We ran rev-vdW-DF2 on the reaction Ti(N(CH3)2)2Cl2* + SiCl3* → Ti(N(CH3)2)2Cl* + SiCl4* on Si/Ti-terminated Ti5Si3(0001) (remark: the program warned about an electronic state; the barrier may be far too high, as the path may not begin at the reactant's lowest pose; further bonds break past the saddle) and found that its r(Ti···Cl) of the scissile bond in the transition structure is 3.61 Å, its Cl-Si bond length in the transition state (forming bond) is 2.74 Å, its transition-state imaginary-mode wavenumber with immobile slab atoms, sign dropped is 24 1/cm, its total net Bader charge of the adsorbed species in the TS geometry is -1.51 e and its ZPE correction to the forward barrier is -0.10 eV.